Calculated properties

We ran r2SCAN+rVV10 on amorphous 65ZrO2–35TiO2 (mol%) (remark: a learned potential made the glass) and found that its ρ is 4.975 g/cm³, its Young's modulus is 135.127 GPa, its average cation CN is 6.335, its mean bond distance is 2.073 angstrom and its formation energy E_f is -3.536 eV atom⁻¹.
We ran a learned potential on amorphous Ge35Si8S57 and found that its ρ is 2.975 g/cm³, its number of atoms per unit volume is 39.000 atoms/nm³ and its MCN is 2.794.
We ran r2SCAN+rVV10 on amorphous 69.1HfO2–26.2SiO2–4.7Al2O3 (mol%) (remark: a learned potential made the glass) and found that its ρ is 7.19 g/cm³.
When amorphous Fe73B16Ta11 is calculated with r²SCAN (remark: a learned potential made the glass), the ρ is 9.025 g/cm³, the average coordination number Z is 12.235, the mean bond distance is 2.544 angstrom and the formation energy E_f is 0.048 eV atom⁻¹.
When amorphous 51.9SnO2–23.5Ga2O3–24.7ZnO (mol%) is calculated with r2SCAN+rVV10 (remark: a learned potential made the glass), the ρ is 6.00 g/cm³.
We ran r2SCAN+rVV10 on amorphous Al57Hf43 oxide (remark: a learned potential made the glass) and found that its ρ is 6.437 g/cm³, its Young's modulus is 155.419 GPa, its average cation CN is 5.464, its mean bond distance is 1.966 angstrom and its formation energy E_f is -3.453 eV atom⁻¹.
We ran r2SCAN+rVV10 on amorphous Al67B17Ge16 oxide (remark: a learned potential made the glass) and found that its ρ is 3.306 g/cm³, its Young's modulus is 120.747 GPa, its average cation CN is 4.403, its mean bond distance is 1.766 angstrom and its formation energy E_f is -2.823 eV atom⁻¹.
When amorphous Si20Ge7Se73 is calculated with r2SCAN+rVV10 (remark: a learned potential made the glass), the ρ is 3.613 g/cm³, the Young's modulus is 12.056 GPa, the average coordination number Z is 2.543, the mean bond distance is 2.319 angstrom and the formation energy E_f is -0.283 eV atom⁻¹.
When amorphous Si83Ta17 oxynitride with 5% N is calculated with a learned potential, the ρ is 3.086 g/cm³, the number of atoms per unit volume is 65.247 atoms/nm³ and the average cation coordination is 4.159.
When amorphous Ge23Te60Se17 is calculated with r2SCAN+rVV10 (remark: a learned potential made the glass), the ρ is 5.148 g/cm³, the Young's modulus is 18.245 GPa, the average coordination number Z is 2.543, the mean bond distance is 2.627 angstrom and the formation energy E_f is 0.010 eV atom⁻¹.
When amorphous 70.9In2O3–29.1WO3 (mol%) is calculated with r2SCAN+rVV10 (remark: a learned potential made the glass), the ρ is 7.02 g/cm³.
When amorphous In64Zn21Sn15 oxide is calculated with r2SCAN+rVV10 (remark: a learned potential made the glass), the ρ is 6.628 g/cm³, the Young's modulus is 106.560 GPa, the average cation CN is 5.374, the mean bond distance is 2.117 angstrom and the formation energy E_f is -1.741 eV atom⁻¹.
When amorphous Zr75Ti25 is calculated with r²SCAN (remark: a learned potential made the glass), the ρ is 6.123 g/cm³, the average coordination number Z is 12.065, the mean bond distance is 3.123 angstrom and the formation energy E_f is 0.136 eV atom⁻¹.
We ran a learned potential on amorphous Ge38Sb21Se41 and found that its ρ is 5.004 g/cm³, its number of atoms per unit volume is 35.229 atoms/nm³ and its MCN is 3.110.
We ran r2SCAN+rVV10 on amorphous 51.3HfO2–46.2SiO2–2.6Ta2O5 (mol%) (remark: a learned potential made the glass) and found that its ρ is 5.87 g/cm³.
We ran r2SCAN+rVV10 on amorphous 56.8ZrO2–24.9TiO2–9.5Ga2O3–8.9Al2O3 (mol%) (remark: a learned potential made the glass) and found that its ρ is 4.833 g/cm³, its Young's modulus is 138.174 GPa, its average cation CN is 5.745, its mean bond distance is 2.025 angstrom and its formation energy E_f is -3.279 eV atom⁻¹.